First-principles data

| Formula | Symmetry | Method | Remark | net magnetization [μ_B/atom] |
|---|---|---|---|---|
| Ru3MnSi4 | P2_1, no. 4 | DFT (r2SCAN) | the magnetic order is undecided | 0.37 |
| Ti2O9N2 | P-1, no. 2 | r2SCAN+U+rVV10 | - | 0.00 |
| YNiO5P | P-1, no. 2 | r2SCAN+U+rVV10 | - | 0.00 |
| MgB50C2 | P-4, no. 81 | DFT (r2SCAN) | - | 0.00 |
| SnCuP | Pnma, no. 62 | r2SCAN+rVV10 | - | 0.00 |
| ScAgS2 | C2, no. 5 | DFT (r2SCAN) | - | 0.00 |
| LiAlC2O6 | R-3, no. 148 | DFT (r2SCAN) | - | 0.00 |
| HfInPSe6 | C2/m, no. 12 | r2SCAN+rVV10 | - | 0.00 |